Calculated properties

gas-phase negative-ion formation process ClO + e⁻ → Cl⁻ + O; B2GP-PLYP-D3(BJ)//ωB97X-D3(BJ) (remark: not checked against measurements); thermochemical threshold at 0 K: -0.99 eV